Computed values

DFT (LDA) predicts that Bi1 C1 In1 O1 Y6 (#216) has a formation energy of -1.18 eV per atom.
PBEsol+D3 predicts that Cd2 Hg1 S2 Te1 (#156) has a formation energy of -0.39 eV per atom.
vdW-DF2 predicts that C2 F2 O6 Rb5 Tl1 (#6) has a formation energy of -2.09 eV per atom.
MACE-MPA-0 (machine-learned potential) predicts that Ba2 Cl1 O3 Sc1 (#129) has a formation energy of -3.11 eV per atom.